With r2SCAN with HSE06 band edges, we obtain for Zn-site vanadium in wurtzite ZnO (remark: a further charge may be stable; this method missed its lab check) a highest stable charge state of 3 e and a lowest stable charge state of 0.00 e.